At the DFT (r2SCAN) level, Sb-121 Mossbauer data on PtPd₈Sb₂ (C2/m, #12) shows a Sb isomer shift δ (vs. InSb) of 1.12 mm/s, a quadrupole coupling eQV_zz at the Sb site of -3.71 mm/s, an electric field gradient (EFG) V_zz at antimony nuclei of 8.46 ×10²¹ V/m² and a η of the EFG at Sb of 0.88. According to r2SCAN+rVV10, Sb-121 Mossbauer data on Y₄SbTe₃ (I4/mmm, #139) has a Sb isomer shift δ (vs. InSb) of 1.78 mm/s, a quadrupole coupling eQV_zz at the Sb site of 1.64 mm/s, an electric field gradient (EFG) V_zz at antimony nuclei of -3.75 ×10²¹ V/m² and a η of the EFG at Sb of 0.00. According to DFT (r2SCAN), the 121Sb Mössbauer spectrum of Ba2GaSbO6 (Fm-3m) has a Sb isomer shift δ (vs. InSb) of 8.11 mm/s and a quadrupole coupling eQV_zz at the Sb site of 0.00 mm/s. According to r2SCAN+rVV10, Sb-121 Mossbauer data on Sn₄Sb₂P (R3̄m, #166) has a Sb isomer shift δ (vs. InSb) of -0.75 mm/s, a quadrupole coupling eQV_zz at the Sb site of -1.24 mm/s, an electric field gradient (EFG) V_zz at antimony nuclei of 2.84 ×10²¹ V/m² and a η of the EFG at Sb of 0.00. At the r2SCAN+rVV10 level, Sb-121 Mossbauer data on HgRb₂Cs₂Sb₂ (R3̄m, #166) shows a Sb isomer shift δ (vs. InSb) of 0.39 mm/s, a quadrupole coupling eQV_zz at the Sb site of -9.75 mm/s, an electric field gradient (EFG) V_zz at antimony nuclei of 22.2 ×10²¹ V/m² and a η of the EFG at Sb of 0.00. According to r2SCAN+rVV10, Sb-121 Mossbauer data on ZnSrSb (C2/m, #12) has a Sb isomer shift δ (vs. InSb) of 1.08 mm/s, a quadrupole coupling eQV_zz at the Sb site of -3.24 mm/s, an electric field gradient (EFG) V_zz at antimony nuclei of 7.38 ×10²¹ V/m² and a η of the EFG at Sb of 0.41. According to r2SCAN+rVV10, Sb-121 Mossbauer data on NaRbCsSb (P3̄m1, #164) has a Sb isomer shift δ (vs. InSb) of 0.95 mm/s, a quadrupole coupling eQV_zz at the Sb site of 0.79 mm/s, an electric field gradient (EFG) V_zz at antimony nuclei of -1.79 ×10²¹ V/m² and a η of the EFG at Sb of 0.00. At the r2SCAN+rVV10 level, Sb-121 Mossbauer data on SnSbSe₃ (P2₁/m, #11) shows a Sb isomer shift δ (vs. InSb) of -6.62 mm/s, a quadrupole coupling eQV_zz at the Sb site of 0.85 mm/s, an electric field gradient (EFG) V_zz at antimony nuclei of -1.95 ×10²¹ V/m² and a η of the EFG at Sb of 0.86. According to DFT (r2SCAN), Sb-121 Mossbauer data on PbSbO₂Cl (Cmcm, #63) has a Sb isomer shift δ (vs. InSb) of -4.12 mm/s, a quadrupole coupling eQV_zz at the Sb site of 12.67 mm/s, an electric field gradient (EFG) V_zz at antimony nuclei of -28.9 ×10²¹ V/m² and a η of the EFG at Sb of 0.20. At the DFT (r2SCAN) level, the 121Sb Mössbauer spectrum of CuMnSbO6 (P42nm) shows a Sb isomer shift δ (vs. InSb) of 7.98 mm/s, a quadrupole coupling eQV_zz at the Sb site of 2.48 mm/s, an electric field gradient (EFG) V_zz at antimony nuclei of -5.66 ×10²¹ V/m² and a η of the EFG at Sb of 0.16. At the DFT (r2SCAN) level, Sb-121 Mossbauer data on SnPd₆Ba₂Sb (C2/m, #12) shows a Sb isomer shift δ (vs. InSb) of 2.18 mm/s, a quadrupole coupling eQV_zz at the Sb site of -4.15 mm/s, an electric field gradient (EFG) V_zz at antimony nuclei of 9.47 ×10²¹ V/m² and a η of the EFG at Sb of 0.54. At the r2SCAN+rVV10 level, the 121Sb Mössbauer spectrum of SrScSb (P4/nmm) shows a Sb isomer shift δ (vs. InSb) of 1.75 mm/s, a quadrupole coupling eQV_zz at the Sb site of -1.73 mm/s, an electric field gradient (EFG) V_zz at antimony nuclei of 3.94 ×10²¹ V/m² and a η of the EFG at Sb of 0.00.